DFT results

With r²SCANh, we obtain for Sr₈CrSn₇O₂₄ (P-1) a volume of 12.9 Å³ per atom. With r2SCAN, we obtain for CaCo₂Ge₂ (I4/mmm) a volume of 16.0 Å³ per atom. Calculations on AuTi₆O₁₂Cl (C2/c) with HSE06 yield a volume of 19.0 Å³ per atom. With r2SCAN, we obtain for GaNb₂O₅ (P2₁/m) a volume of 15.9 Å³ per atom.